Computed values

| crystal | space group | case | theory | remark | result |
|---|---|---|---|---|---|
| amorphous SiO2 film surface with an areal OH density of 4.1/nm² | - | dichlorobis(cyclopentadienyl)hafnium adsorbed on a full inhibitor layer of acetic acid (bound by AcOH + OH* → C2H3O2* + H2O; 3.4 per nm²), less one molecule per cell,, 1.45 nm² cell | rev-vdW-DF2//r2SCAN+rVV10 | not checked against measurements; one patch of a glass that a learned potential made; the slab has a lower form | energy of molecular adsorption, with negative values meaning bound -0.88 eV |
| Ru(0001) (clean surface) | - | tricarbonyl(trimethylenemethane)ruthenium adsorbed on a full inhibitor layer of 2,2,6,6-tetramethyl-3,5-heptanedione (enol) (bound by Hthd → C11H19O2* + ½ H2; 1.9 per nm²), 1.57 nm² cell | transition-state theory on r2SCAN+rVV10 | not checked against measurements; the adsorbed precursor has a lower state, perhaps behind a barrier; with estimated vibrations | Arrhenius Ea for molecular desorption at 250 °C 0.48 eV; log10(ν_des / s⁻¹) for desorption of the intact molecule at 250 °C 17.6; 150 °C rate constant for desorption as the intact molecule, as log10(k/s⁻¹) 11.8; 250 °C rate constant for desorption as the intact molecule, as log10(k/s⁻¹) 12.9 |
| one Fe atom on free-standing graphene with a N-substituted C monovacancy (3 N atoms replacing the rim atoms) | - | where it lands | r2SCAN+rVV10 | - | QTAIM charge of Fe 1.11 e; shortest Fe–N distance d_min 1.86 angstrom |
| amorphous In-Ga-Zn oxide (In:Ga:Zn = 3:2:1) | - | In atom (bonded to 6 O; 2.32 Å from the defect) at an O vacancy (charge 0; the missing O was bonded to 2 In and 2 Ga; nearest metals In at 1.9 Å, Ga at 2.2 Å, In at 2.3 Å, Ga at 2.4 Å and In at 2.9 Å) | r2SCAN meta-GGA | not checked against measurements; a learned potential made the glass; with the core hole its sign may differ | initial-state In 1s core-level binding energy shift relative to the In average in the defect-free film 0.65 eV; initial-state indium 1s core-electron binding energy minus that of the same atom without the defect 0.50 eV |
| atomic S adsorbed on Ir(111), with a quarter layer of O in fcc hollows (2×2) | - | coverage 0.98 per nm² | r2SCAN+rVV10 | - | net Bader charge of the adsorbate -0.18 e; work function change upon adsorption -0.14 eV; adsorbate spin magnetic moment from Hirshfeld partitioning (absolute value) 0.00 μB |
| HfSiO4 | I41/amd | Ti on Hf's site, charge 0, atom: Si with 4 O at 1.63 to 1.64 Å, 3.6 Å from the defect | HSE06 ΔSCF on r2SCAN geometries | such values missed their lab check; the frozen core may make Si's shifts 10 to 20% too large | Si 2p core-level shift relative to the perfect crystal 0.02 eV |
| free-standing 2H-MoSe2 monolayer with Y at the Se site | - | - | r2SCAN+rVV10 | such values missed their lab check | (+1/0) defect level above the top of the valence band 0.33 eV; (+1/0) defect level below the bottom of the conduction band 1.24 eV; defect level ε(+1/0) with respect to the vacuum level -5.25 eV; (0/−1) defect level above the top of the valence band 1.28 eV; (0/−1) defect level below the bottom of the conduction band 0.29 eV; defect level ε(0/-1) with respect to the vacuum level -4.30 eV |
| bilayer of PtSSe (S-Pt-Se from the bottom) on H-MoTe2 midway between AbA BaC and AbA CbA stacking | - | sites lettered from the bottom, anions in capitals, strained to a common lattice | DFT-LDA | not checked against measurements | stacking energy relative to AbA BaC 28.69 meV per unit cell; vdW gap d_vdW (atomic plane to atomic plane) 3.093 angstrom; electrostatic potential step Δφ across the slab (vacuum above minus below) 281.0 mV |
| Os2Al3 | No. 139 | randomly distributed Al_Os substitutional defects, 6.0 per 100 lattice sites, or 15% of the Os sites | DFT (PBEsol) | - | root-mean-square displacement of atoms from their ideal lattice positions 0.12 angstrom; largest principal strain against the perfect crystal at equal volume (in any cell, uncertain by up to 2 points) 0.3 % |
| Si2H6* dissociation to SiH3SiH2* + H* on N(CH3)2/Mo(110) with 2.7 N(CH3)2 species/nm² | - | 1.12 nm² cell | harmonic transition-state theory on RPBE//rev-vdW-DF2 | the layer rearranges into a higher form than its reference, and a lower one may exist; an adsorbate has partly split; an adsorbed state may be short-lived; no saddle was found on the path; may be too fast, as any rise to the separated fragments isn't counted; a reactant or product has no intact minimum; further bonds break past the saddle | 300 °C reverse rate constant per site at unit coverages, log10(k/s⁻¹) -7.3 |
| [CoF(H2O)5]2+ = [CoF(OH)(H2O)4]+ + H+ (aqueous) | - | - | r2SCAN-D4/SMD//B3LYP-D4 with no outer waters and a literature proton hydration energy | the same calculation in ωB97M-V/SMD missed its lab check; the method's mean absolute error on like measurements is 4.0 log units | −log Ka at 25 °C -3.6 |
| amorphous Ga-Zn mixed oxide with a molar Ga-to-Zn ratio of 1:5 | - | O atom (bonded to 4 Zn at 1.89 to 2.19 Å), defect-free, quenched sample 1 | r2SCAN with semicore states | such values missed their lab check; a learned potential made the glass | C_Q (e²qQ/h) of ¹⁷O -3.20 MHz |
| Mo(CO)⁻ + NO channel of dissociative attachment to Mo(CO)(NO) in the gas phase | - | - | B2GP-PLYP-D3(BJ)//ωB97X-D3(BJ) | not checked against measurements; a ground state's spin is unsure; spin-contaminated | thermodynamic threshold (T = 0 K) 2.06 eV |
| (10-10) slab in vacuum with 6 cation layers cleaved from bulk wurtzite GaN (space group P6_3mc) | - | 2×1 cell, with 2 HCl taken up on each face per 33 Å² cell | LDA on r2SCAN+rVV10 geometries | not checked against measurements | E_surf (mean of both faces, relative to the crystal and free HCl at 0 K) -1.05 J/m2; E_rel (refs. bulk P63mc WZ and free HCl, 0 K) -180.5 meV per cation; mean HCl uptake energy per molecule, relative to the adsorbate-free film (negative if downhill) -3.058 eV |
| IrAl | No. 221 | randomly located oxygen interstitial defects (O_i), 6.1 per 100 lattice sites | DFT (PBEsol) | a cell changed shape, which a film might not allow; not fully relaxed | root-mean-square displacement of atoms from their ideal lattice positions 0.20 angstrom; largest principal strain against the perfect crystal at equal volume (in any cell, uncertain by up to 2 points) 3.9 %; mean number of aluminum neighbours around an interstitial 2.1; mean number of iridium neighbours around an interstitial 2 |
| the gas-phase reaction BBr3(PH3) → BBr3 + PH3 | - | - | a collision-limit estimate on ωB97M-V//PBE0-D3(BJ) | not checked against measurements; at the collision or kT/h limit | log10 of the upper limit to the high-pressure-limit rate constant (s⁻¹) at 200 °C 13.0; log10 of the upper limit to the high-pressure-limit rate constant (s⁻¹) at 300 °C 13.1 |
| gaseous RhOF | - | name: fluorooxorhodium | binary-encounter-Bethe (BEB) theory on Hartree-Fock orbitals with an ωB97M-V threshold | not checked against measurements; Hartree-Fock's electronic state may differ from DFT's | total electron ionization cross section at 100 eV 7.05 Å²; total electron ionization cross section at 200 eV 6.26 Å²; total electron ionization cross section at 500 eV 4.05 Å²; total electron ionization cross section at 1000 eV 2.55 Å² |
| InP | No. 216 | under a constant hydrostatic pressure of 4 GPa, in tension along [111], other stresses relaxed, stress and strain counted from the hydrostatic state | RPBE | - | σ_true (tension, ε = 1%) 1.06 GPa; σ_true (tension, ε = 2.5%) 2.65 GPa; σ_true (tension, ε = 5%) 5.25 GPa; σ_true (tension, ε = 7.5%) 7.73 GPa; σ_true (tension, ε = 10%) 9.95 GPa; σ_true (tension, ε = 12.5%) 11.8 GPa |
| gas-phase reaction Si(OEt)4 + HF → SiF(OEt)3 + EtOH | - | - | r2SCAN-D4//PBE0-D3(BJ) | not checked against measurements; the barrier from the reactants' complex may be much higher | Δ‡H (one step, 298 K, from separated reactants) 38.0 kJ mol⁻¹ |
| ion-pair dissociation of gaseous Sb(OH) into Sb⁺ and OH⁻ by electron impact | - | - | CCSD(T)//ωB97X-D3(BJ) | not checked against measurements; an atom's spin-orbit lowering may be too small | thermodynamic threshold (T = 0 K) 9.90 eV |
| wurtzite ZnO | P63mc | Li on Zn's site next to a vacancy of Zn, in its lowest form at each charge | HSE06 hybrid DFT | not checked against measurements | relaxation volume for q = -2, EF at the VBM 0.2 Å^3; relaxation volume for q = -2, EF at the CBM -5.0 Å^3; ∂E^f/∂ε_biax, (001) plane, tensile ε > 0, q = -2, EF = VBM 5 meV/%; strain derivative of the defect formation energy for uniaxial stress along [100] (tensile strain positive), charge state -2, EF at the VBM, minimum over defect orientations -1 meV/%; max ∂E_form/∂ε for [100] uniaxial stress, tension positive, maximum taken over orientations, charge state q = -2, εF = VBM 6 meV/% |
| a shorted capacitor of tetragonal (P4mm) PbTiO3 (001) between SrO-ended SrRuO3(001) electrodes | - | 17 cation planes thick, ending in TiO2, cubic perovskite SrRuO3 strained to fit the film, abrupt single-domain model, with Zr in place of all the outermost cations at its top interface, polarized away from the top interface, planes counted from the interface that the polarization points away from | r2SCAN+rVV10 | not checked against measurements | out-of-plane polar displacement of cations relative to anions in cation layer 7 0.25 angstrom; out-of-plane polar displacement of cations relative to anions in cation layer 8 0.31 angstrom; out-of-plane polar displacement of cations relative to anions in cation layer 9 0.25 angstrom; out-of-plane polar displacement of cations relative to anions in cation layer 10 0.31 angstrom; out-of-plane polar displacement of cations relative to anions in cation layer 11 0.25 angstrom; out-of-plane polar displacement of cations relative to anions in cation layer 12 0.31 angstrom |
| bixbyite In2O3 | No. 206 | fluorine interstitial defect (F_i), charge -1, atom: O with 4 In at 2.09 to 2.32 Å and 1 F at 2.45 Å, 2.4 Å from the defect | HSE06 ΔSCF on r2SCAN geometries | such values missed their lab check | O 1s core-level shift relative to the perfect crystal -0.70 eV |
| N on O's site in amorphous In-Ga-Zn oxide (In:Ga:Zn = 4:1:1) | - | at an O site originally bonded to In at 2.11 Å, In at 2.11 Å, In at 2.11 Å, Fermi level at the conduction band minimum, against ½N2 and ½O2 | HSE06 (relaxed in HSE06) | a learned potential made the glass; not checked against measurements, and a related check on crystals missed; one site in one model; may include the glass's own relaxation | energy of formation for charge state +1 5.88 eV; energy of formation for charge state 0 4.75 eV; energy of formation for charge state -1 4.03 eV |